Q: What does LDA on r²SCAN+rVV10 geometries give for a freestanding Hf₀.₅Zr₀.₅O₂ membrane with (001) faces and 8 cation layers, derived from the polar oIII polymorph (Pca2_1) (polar along c, alternating Hf/Zr cation planes, lateral lattice relaxed (areas as cut), bare surfaces named after the polarization direction as cut) (remark: not checked against measurements)?
A: The ΔE_bulk of the parent phase relative to the m-phase (P21/c) is 43.9 meV per cation.

Task: estimate the LDA on r²SCAN+rVV10 geometries result for a free-standing (100) film of 5 cation layers cut from cubic (Fm-3m) HfO2 (bare, held to its symmetry) (remark: not checked against measurements).
Answer: ΔE_bulk of the parent phase relative to the m-phase (P21/c) 166.0 meV per cation

Task: estimate the HSE06 on r²SCAN+rVV10 geometries result for a freestanding ZrO₂ membrane with (101) faces and 7 cation layers, derived from the polar oIII polymorph (Pca2_1) (bulk P ∥ c, clean slab) (remark: not checked against measurements).
Answer: ΔE_bulk of the parent phase relative to the m-phase (P21/c) 62.7 meV per cation